Calculated properties

Task: estimate the HISS result for Mg6CuGa2 (P-62m).
Answer: calculated band gap E_g 0.00 eV

Task: estimate the r2SCAN+rVV10 result for alpha-KrF2 (I4/mmm).
Answer: calculated band gap E_g 3.28 eV

Q: What does PBEsol+DMFT give for Ba4CuO5 (I4/m) (in the unit cell of Ca4CuO5)?
A: The calculated band gap E_g is 2.60 eV.

Task: estimate the mTASK result for ZrPt2Se6 (C2/m).
Answer: calculated band gap E_g 1.03 eV

Task: estimate the CAM-B3LYP result for As2SSe2 (C2/m) (at 0.5 GPa).
Answer: calculated band gap E_g 3.64 eV
Experimentally, As2SSe2 (amorphous) at ambient pressure has an optical gap of 1.62 eV (298 K, photon energy where absorption coefficient is about 8 cm-1, optical transmission).

Task: estimate the HSE result for Fr3RbAg4 (Pmmm).
Answer: calculated band gap E_g 0.00 eV

Task: estimate the DFT-LDA result for TiNbGe2Si2 (F222).
Answer: calculated band gap E_g 0.00 eV

Q: What does HSE give for Y3O4At (P4/mmm) (in the unit cell of La3O4At)?
A: The calculated band gap E_g is 2.51 eV.